Simulation summary

Task: estimate the LDA result for Cu₂Ru (Immm) (remark: doubtful: it includes the strain energy of another functional's geometry).
Answer: ΔHf 0.33 eV atom⁻¹

Q: What does WC give for HgRb₂Se (Fm3̄m)?
A: The ΔHf is -0.73 eV atom⁻¹.

Q: What does HSE give for CdMg₅O₆ (P4/mmm) (remark: doubtful: it includes the strain energy of another functional's geometry)?
A: The ΔHf is -2.47 eV atom⁻¹.

Q: What does SCAN give for CdCu₂SiSe₄ (I4̄2m) (remark: doubtful: it includes the strain energy of another functional's geometry)?
A: The ΔHf is -0.43 eV atom⁻¹.

Task: estimate the SCAN+rVV10 result for Mg₂B (P3̄m1).
Answer: ΔHf -0.07 eV atom⁻¹

Q: What does GGA-PBEsol give for SnCu₄In (F4̄3m)?
A: The ΔHf is 0.00 eV atom⁻¹.

Task: estimate the RPA@r2SCAN result for ScRhAu2 (P4/mmm).
Answer: ΔHf -0.68 eV atom⁻¹

Task: estimate the r2SCAN+SOC result for Y6SbAs3Se2 (C2).
Answer: ΔHf -1.88 eV atom⁻¹

Task: estimate the rev-vdW-DF2 result for Al2TeS (C2/m).
Answer: ΔHf -0.70 eV atom⁻¹

Task: estimate the r²SCAN result for MgBa₂Cl₆ (P6̄2m).
Answer: ΔHf -2.54 eV atom⁻¹

Task: estimate the HSE result for RuCuAl4 (P3m1) (remark: doubtful: it includes the strain energy of another functional's geometry).
Answer: ΔHf -0.02 eV atom⁻¹

Q: What does r²SCAN give for Mo₃WN₄ (P3m1)?
A: The ΔHf is -0.20 eV atom⁻¹.

Task: estimate the HSE result for TaNb2AsSb2 (Imm2).
Answer: ΔHf -0.38 eV atom⁻¹

Q: What does HSE give for ZnCaN (P4₂/mmc)?
A: The ΔHf is -0.29 eV atom⁻¹.

Task: estimate the r²SCAN result for SnSi₃Ge₄ (R3m).
Answer: ΔHf 0.07 eV atom⁻¹

Q: What does GGA-PBEsol give for Y2In3Ga3Sb8 (P3m1)?
A: The ΔHf is -0.16 eV atom⁻¹.